First-principles data

Within r2SCAN+rVV10//rev-vdW-DF2, the reaction Ru(C6H6)(chd)* + O* → Ru(cyclo[CH2CHCHCHCHCH])(C6H6)* + OH* on Ru(0001) precovered with 5.0 O per nm² (1.59 nm² cell, chd: 1,3-cyclohexadiene) (remark: the same calculation in rev-vdW-DF2 missed its lab check on clean surfaces' barriers) is found to have an activation barrier from reactants adsorbed at infinite separation of 1.99 eV.
klockmannite CuSe (r2SCAN structure) was studied in r2SCAN + Boltzmann transport with a constant relaxation time (remark: this method missed its lab check on Hall coefficients for a constant mean free path; so anisotropic that a polycrystal's value can lie far from the mean), where its 295 K ordinary Hall coeff. (low field, B along a, − for electrons, + for holes) equals 4.11 ×10⁻¹⁰ m³/C, its ordinary Hall coefficient R0 in the low-field limit (T = 295 K, H ∥ c, negative for electrons) equals 7.71 ×10⁻¹⁰ m³/C and its directional mean of the ordinary Hall coefficient for ωcτ ≪ 1 at 295 K (RH < 0 for electrons) equals 5.31 ×10⁻¹⁰ m³/C.
interstitial H in amorphous InGaZnO4 (cooled at 270 K/ps) (168-atom sample no. 3) was studied in HSE06 + transition-state theory with r2SCAN prefactors (remark: a learned potential made the glass; the activation energy is too high, to judge by measurements), where its Ea from an Arrhenius fit of the defect diffusivity over 100–400 °C, charge state +1 equals 1.58 eV and its lg(D0 / cm² s⁻¹), charge state +1, Arrhenius fit over 100–400 °C equals -1.2.
Within HSE06, B on Si's site next to Sn on Si's site in α-quartz SiO2 (P3221) (charge 0, spin 1/2, about C1 symmetry, nucleus: O with 1 B at 1.50 Å and 1 Sn at 1.97 Å, with the most spin) is found to have an isotropic ¹⁷O hyperfine constant A_iso of -57.8 MHz, a ¹⁷O anisotropic HFCC A_aniso (A∥ = A_iso + 2A_aniso) of -86.3 MHz, a Voronoi spin population of the atom of 0.543 electrons, a s contribution to the site's PAW-sphere spin magnetisation of 0.011 electrons and a spin-up minus spin-down p occupation in the atom's PAW sphere of 0.454 electrons.